Ni6CuAgAl4 (space group I4/mmm); LAK (remark: doubtful: it includes the strain energy of another functional's geometry); ΔH_mix relative to Ni3CuAl2 (P4/mmm) and Ni3AgAl2 (P4/mmm) 22.84 meV per atom